crystal	symmetry	case	functional	density of states within about 0.2 eV of the Fermi energy [states/eV per atom]	spin polarization near E<sub>F</sub> [%]	highest spin moment of any atom [μ_B]
MnRhP	Pnma	(001) surface, 3.5 Å film	DFT-r2SCAN	0.347	-5.61	4.236